First-principles data

PBE gives CaAl2HfO6 in R32 (at 2.5 GPa) a calculated smallest direct gap of 3.983 eV.